We ran EAM (force field) on Co4Pt3Ni (Immm) and found that its lowest optical phonon at the zone centre (negative if imaginary) is 89.39 cm⁻¹.
We ran HSE06 on LiTiP2O7 (P2_1) and found that its calculated gap between filled and empty levels is 3.174 eV and its largest spin moment on one atom is 0.771 μB.
When a neutral vacant Al site (Va_{Al}) in Ag6InAl (P4/mmm) (32 atoms/cell) is calculated with r2SCAN, the density of states within about 0.4 eV of the Fermi level is 0.301 states/eV per atom.
When the (110) surface of Au4CuGa2 (Pbam) (10.9 Å film) is calculated with r2SCAN, the mean distance to the nearest neighbour is 2.591 Å, the distance between the film's outermost nuclei is 9.096 Å and the shortest distance between two atoms is 2.526 Å.
We ran r²SCAN+D3(BJ) on Sb6Se4Te5 (C2/m) and found that its formation energy is -0.18 eV per atom.
When In substituting for Zn in Sr2ZnSi2O7 (P-421m) (1 in 4) is calculated with HSE03, the calculated widest gap near the Fermi level is 3.880 eV, the calculated gap between filled and empty levels is 0.709 eV, the net spin moment of the cell is 1 μB and the largest spin moment on one atom is 0.180 μB.
When the (001) surface of Li2Cu2TiS4 (I-42m) (5.6 Å film) is calculated with HSE06, the calculated band gap is 2.79 eV.
When Y substituting for Sc (site 1 of 2) in Sc2GaAl3N6 (P4mm) (1 in 8) is calculated with PBEsol, the substitution energy is 1.83 eV.
When a neutral Sc interstitial in CsScS2 (R-3m) (28-atom cell, from the pure elements) is calculated with r2SCAN, the formation energy is 2.07 eV.
We ran r2SCAN on the (010) surface of TeO2 (Fdd2) (7.9 Å film) and found that its electron affinity is 2.69 eV.
We ran HSE06 on a neutral vacant Rh site (Va_{Rh}) in Mg2ZrRh (C2/m) (32 atoms/cell) and found that its density of states within about 0.4 eV of the Fermi level is 0.454 states/eV per atom.
We ran HISS on H incorporated on the O sublattice (H_{O}) (3-fold site) in YSeO3F (P2_1/c) (1 of 12 replaced) (remark: doubtful: the result may have an error that comes from the set-up or the analysis) and found that its largest spin moment on one atom is 0.197 μB.
We ran HSE06 on a (010)-oriented In2Ga3As2Sb3 surface (Imm2) (8.6 Å slab) and found that its calculated band gap is 0.95 eV.
We ran EAM (force field) on PtPd4Au4 (I4/mmm) and found that its bulk modulus is 176 GPa.
When Ta3Te4 (P6_3/m) is calculated with HISS, the density of states within about 0.4 eV of the Fermi level is 0.250 states/eV per atom.
We ran PBEsol on Ca incorporated on the Y sublattice (Ca_{Y}) (next to 2 Al and 6 Zn) in Y4Zn3Al (Pmmm) (1 of 16 replaced) and found that its substitution energy is 0.35 eV.
We ran r2SCAN on a two-dimensional (2D) nanosheet of GeTe and found that its calculated widest gap near the Fermi level is 2.127 eV and its calculated gap between filled and empty levels is 2.127 eV.
When a (11-20)-oriented InScO3 surface (R3m) (3.4 Å slab) is calculated with HSE06, the electron affinity is 3.10 eV.
In the lab, undoped YCuO2 (phase not stated) shows an optical gap of 3.5 eV. When La incorporated on the Y sublattice (La_{Y}) in delafossite YCuO2 (R-3m) (1 of 7 replaced) is calculated with r²SCAN+D3(BJ), the calculated widest gap near the Fermi level is 2.903 eV and the calculated gap between filled and empty levels is 2.903 eV.
When As incorporated on the Si sublattice (As_{Si}) in wurtzite-derived BeSiN2 (1 of 8 replaced) is calculated with r2SCAN, the net spin moment of the cell is 1 μB and the largest spin moment on one atom is 0.227 μB.
We ran HSE06 on a (10-10)-oriented Sc2Rh4ZnSn surface (R-3m) (6.4 Å slab) and found that its density of states within about 0.2 eV of the Fermi level is 0.347 states/eV per atom.
When Cd incorporated on the Ag sublattice (Cd_{Ag}) in ScPd9Ag2 (P4/mmm) (1 of 8 replaced) is calculated with r2SCAN, the density of states within about 0.4 eV of the Fermi level is 0.796 states/eV per atom.
When Ir4SnPb3 (Imm2) is calculated with MACE-MPA-0 (machine-learned potential), the transverse speed of sound in a polycrystal is 1.871 km/s and the elastic Debye temperature is 225.8 K.
We ran HSE06 on Zn substituting for In (6-fold site) in In2HfSe3 (P21/m) (1 in 8) and found that its calculated gap between filled and empty levels is 0.000 eV.
When Zr incorporated on the Ti sublattice (Zr_{Ti}) (next to 3 In, 8 Pd and 3 Ti) in Ti2Pd3In (P-3m1) (1 of 12 replaced) is calculated with r²SCAN+SOC, the substitution energy is -0.29 eV.
When Mg3Y3Pd2Au (P-62m) is calculated with mBEEF, the density of states within about 0.2 eV of the Fermi level is 0.797 states/eV per atom.
When Bi incorporated on the Ge sublattice (Bi_{Ge}) in GeO2 (Ama2) (1 of 12 replaced) is calculated with LDA, the net spin moment of the cell is 1 μB and the largest spin moment on one atom is 0.270 μB.
When Fe2Pt6Ni (Fmmm) is calculated with PBEsol, the density is 17.83 g/cm³, the mean distance to the nearest neighbour is 2.595 Å, the lattice constant a is 3.849 Å, the lattice constant b is 11.23 Å, the lattice constant c is 11.56 Å and the mean distance from Fe to its 12 nearest neighbours is 2.654 Å.
When K incorporated on the Sr sublattice (K_{Sr}) in SrCa2YPt (P2/m) (1 of 6 replaced) is calculated with TM (remark: doubtful: it includes the strain energy of another functional's geometry), the substitution energy is 0.49 eV.
We ran r2SCAN on In6N2P3As (P3m1) and found that its lattice constant a is 3.982 Å and its lattice constant c is 19.73 Å.
We ran r²SCAN+SOC on a (001)-oriented Ta2Ru surface (I4/mmm) (14.5 Å slab) and found that its work function is 4.29 eV.
When Cd substituting for Sc (site 2 of 2) in Sc3ZrGa12 (P4/mmm) (1 in 6) is calculated with BEEF-vdW (remark: doubtful), the density of states within about 0.4 eV of the Fermi level is 0.374 states/eV per atom.